Computed values

Compound; Symmetry; Case; Method; Remark; Substitutional energy [eV]
carbon; Fd3̄m; N at a substitutional site, 1 in every 54 substituted; PET-OMat-S (machine-learned potential); -; 0.69
MgZn3Te4; Pmm2; Cd substituting for Zn (site 2 of 2), 1 in 12; MACE-MPA-0 (machine-learned potential); -; 0.07
Ta₂CN; Pmma; O replacing N, 1 in every 8 substituted; MACE-MPA-0 (machine-learned potential); -; -0.83
Mg3P2; Ia-3; Ge substituting for P (site 2 of 2), 1 in 16; PET-OMat-S (machine-learned potential); -; 2.19
ZnGaPS; R3m; As substituting for S, 1 in 7; GGA-PBEsol; -; 2.29
silicon carbide; P3m1; N replacing C (site 2 of 5), 1 in every 20 substituted; RPBE; doubtful: it includes the strain energy of another functional's geometry; -0.12
copper zinc tin sulfide; I4̄2m; Ga replacing Sn, 1 in every 4 substituted; GGA-PBE; doubtful: it includes the strain energy of another functional's geometry; -0.86
3R-silver aluminum oxide; -; Mg replacing Al, 1 in every 7 substituted; GGA-PBE; -; 2.32